DFT results

Q: What does r²SCAN give for interstitial H in Ca3Ag2Ga9 (Immm)?
A: The binding energy of one added H atom is -0.44 eV, the volume that one added H atom takes up is 5.1 Å³ and the change of the cell's net moment with one H atom added is 0.00 μB.